Simulation summary

Cs3 In1 S8 U3 in No. 166 by r²SCAN+rVV10 → net magnetization 0.52 μB per atom
Ca2 F9 Pb1 Rb3 in No. 164 by r²SCAN → electron effective mass 1.60 mₑ
Ag1 Ba4 Rh2 Zn1 in No. 187 by r²SCAN+rVV10 → hyperbolic bandwidth 0.00 eV, ⟨ε2^inter⟩ (800–2500 nm) 24
As2 Fe1 Ir1 Rb1 in No. 119, 193Ir Mössbauer parameters by r²SCAN → isomer shift (IS) at the Ir site relative to Ir metal -0.20 mm/s